DFT results

In the lab, AuInTe2 (chalcopyrite, I-42d) shows a refractive index of 3.3 (film, at 650 nm). r²SCAN+rVV10 shifted to the HSE06 gap gives AuInTe2 [Pbcn] a static index of refraction (electronic only) of 3.14, an electronic dielectric constant of 9.86, a refractive index n (λ = 589 nm) of 3.83, a birefringence in the long-wavelength limit of 0.077, a birefringence value (Δn) at λ = 589 nm of 0.083 and an energy at which direct absorption first reaches 1 per micrometre of 1.86 eV.
r²SCAN shifted to the HSE06 gap predicts that gallosilicate bromide sodalite (Na4Ga3Si3O12Br) has a static index of refraction (electronic only) of 1.54, an electronic dielectric constant of 2.36, a refractive index n (λ = 589 nm) of 1.55, a νd of 54, an energy at which direct absorption first reaches 1 per micrometre of 5.76 eV and a calculated excess of the optical onset over the energy gap of 0.07 eV.
r²SCAN+rVV10 shifted to the HSE06 gap predicts that C16H12N2S [#2] has a static index of refraction (electronic only) of 1.84, an electronic dielectric constant of 3.37, a refractive index n (λ = 589 nm) of 1.89, a birefringence in the long-wavelength limit of 0.328, a birefringence value (Δn) at λ = 589 nm of 0.385 and a νd of 20.
r²SCAN shifted to the HSE06 gap gives Ag3VO4 [#31] a static index of refraction (electronic only) of 2.26, an electronic dielectric constant of 5.12, a refractive index n (λ = 589 nm) of 2.39, a birefringence in the long-wavelength limit of 0.075, a birefringence value (Δn) at λ = 589 nm of 0.106 and an energy at which direct absorption first reaches 1 per micrometre of 2.72 eV.
r²SCAN+rVV10 shifted to the HSE06 gap predicts that C18H17IO3 [#4] has a static index of refraction (electronic only) of 1.79, an electronic dielectric constant of 3.22, a refractive index n (λ = 589 nm) of 1.85, a birefringence in the long-wavelength limit of 0.245, a birefringence value (Δn) at λ = 589 nm of 0.282 and a νd of 20.
r²SCAN shifted to the HSE06 gap gives Nb3Sb(PO4)6 [R3] a static index of refraction (electronic only) of 1.85, an electronic dielectric constant of 3.44, a refractive index n (λ = 589 nm) of 1.93, a birefringence in the long-wavelength limit of 0.019, a birefringence value (Δn) at λ = 589 nm of 0.023 and a νd of 11.
r²SCAN+rVV10 shifted to the HSE06 gap predicts that Tl3Sr2PaTe6 [C2/m] has a static index of refraction (electronic only) of 2.79, an electronic dielectric constant of 7.78, a refractive index n (λ = 589 nm) of 3.26, a birefringence in the long-wavelength limit of 0.136, a birefringence value (Δn) at λ = 589 nm of 0.215 and an energy at which direct absorption first reaches 1 per micrometre of 2.18 eV.
r²SCAN+rVV10 shifted to the HSE06 gap predicts that C14H14IN3O2 [P-1] has a static index of refraction (electronic only) of 1.78, an electronic dielectric constant of 3.18, a refractive index n (λ = 589 nm) of 1.83, a birefringence in the long-wavelength limit of 0.255, a birefringence value (Δn) at λ = 589 nm of 0.283 and a νd of 24.
r²SCAN+rVV10 shifted to the HSE06 gap predicts that K3Y2ScS6 [#12] has a static index of refraction (electronic only) of 2.18, an electronic dielectric constant of 4.75, a refractive index n (λ = 589 nm) of 2.29, a birefringence in the long-wavelength limit of 0.107, a birefringence value (Δn) at λ = 589 nm of 0.138 and a νd of 14.
r²SCAN shifted to the HSE06 gap predicts that Na2Au2SeS [Amm2] has a static index of refraction (electronic only) of 2.35, an electronic dielectric constant of 5.51, a refractive index n (λ = 589 nm) of 2.50, a birefringence in the long-wavelength limit of 0.458, a birefringence value (Δn) at λ = 589 nm of 0.537 and a νd of 11.
r²SCAN+rVV10 shifted to the HSE06 gap predicts that K2Ca3Br8 [#12] has a static index of refraction (electronic only) of 1.67, an electronic dielectric constant of 2.80, a refractive index n (λ = 589 nm) of 1.70, a birefringence in the long-wavelength limit of 0.007, a birefringence value (Δn) at λ = 589 nm of 0.008 and a νd of 36.
Experiment gives Ca2Pb3(AsO4)3Cl (P63/m) a refractive index of 2.03 (hedyphane, single crystal, at 589 nm, in the basal plane, natural Sr-bearing sample) and a size of the birefringence of 0.01 (hedyphane, single crystal, at 589 nm). r²SCAN shifted to the HSE06 gap with spin–orbit coupling predicts that hedyphane (Ca2Pb3(AsO4)3Cl) has a static index of refraction (electronic only) of 1.99, an electronic dielectric constant of 3.95, a refractive index n (λ = 589 nm) of 2.04, a birefringence in the long-wavelength limit of 0.020, a birefringence value (Δn) at λ = 589 nm of 0.024 and a νd of 26.
Measurements on ZnP2O6 (amorphous) find a refractive index of 1.526 (at 546.06 nm, melt-quenched glass). r²SCAN shifted to the HSE06 gap gives alpha-ZnP2O6 [C2/c] a static index of refraction (electronic only) of 1.64, an electronic dielectric constant of 2.69, a refractive index n (λ = 589 nm) of 1.65, a birefringence in the long-wavelength limit of 0.037, a birefringence value (Δn) at λ = 589 nm of 0.038 and a νd of 83.
r²SCAN shifted to the HSE06 gap with spin–orbit coupling gives AgPbScF6 [#163] a static index of refraction (electronic only) of 1.62, an electronic dielectric constant of 2.62, a refractive index n (λ = 589 nm) of 1.64, a birefringence in the long-wavelength limit of 0.015, a birefringence value (Δn) at λ = 589 nm of 0.015 and a νd of 44.
r²SCAN shifted to the HSE06 gap predicts that MgTi2O2(PO4)2 [P21/c] has a static index of refraction (electronic only) of 1.85, an electronic dielectric constant of 3.41, a refractive index n (λ = 589 nm) of 1.89, a birefringence in the long-wavelength limit of 0.168, a birefringence value (Δn) at λ = 589 nm of 0.185 and a νd of 32.
r²SCAN+U shifted to the HSE06 gap predicts that Ni2ScTaO6 [#146] has a static index of refraction (electronic only) of 2.09, an electronic dielectric constant of 4.38, a refractive index n (λ = 589 nm) of 2.14, a birefringence in the long-wavelength limit of 0.036, a birefringence value (Δn) at λ = 589 nm of 0.037 and a νd of 32.